Simulation summary

Y5Sc4In4(101) surface (space group I4/m, no. 87), d_slab = 4.4 Å by hybrid DFT (HSE06) -> near-Fermi-level density of states (DOS, window half-width ≈ 0.2 eV) 0.549 states/eV per atom